First-principles data

compound & system & theory & d$_{min}$(H_ads···O_surf), nonbonded [Å] & largest Δr(Zr–N) upon adsorption [Å] & largest change in C–C bond distance upon adsorption [Å] \\
\hline
Zr(NEtMe)4 adsorbed on bare α-quartz SiO2(0001), closed by siloxane bridges & coverage 0.70 per nm², intact & r2SCAN+rVV10 & 2.56 & -0.015 & -0.010 \\